SG4 gives Al substituting for Sn (next to 3 Ge and 1 Sn) in Sn3Ge3Si2 in Pm (1 in 12) (remark: doubtful: it includes the strain energy of another functional's geometry) a substitution energy of 0.2 eV.
DFT (PBEsol) predicts that the IrTiGe(001) surface in Pnma (11.0 Å thick) has a density of states within about 0.2 eV of the Fermi level of 0.826 states/eV per atom.